Calculated properties

[r2SCAN+rVV10] SnCdAg₂SeS₃ (Cm, no. 8): calculated bandgap energy = 0.5 eV
[an optimally tuned hybrid with spin-orbit coupling] Ga₂MgSiN₄ (I-42m, no. 121): calculated bandgap energy = 4.8 eV